Simulation summary

At the r2SCAN+D3(BJ)-ATM level, barium aluminum tantalate in Fm3̄m (at 4 GPa) (remark: without LO-TO splitting) shows a top optical phonon of 811 cm⁻¹. At the hybrid DFT (HSE06) level, Pt1 Ta1 in Pmma (+2% uniaxial strain along [001], other dimensions held) (remark: without LO-TO splitting) shows a top optical phonon of 176 cm⁻¹.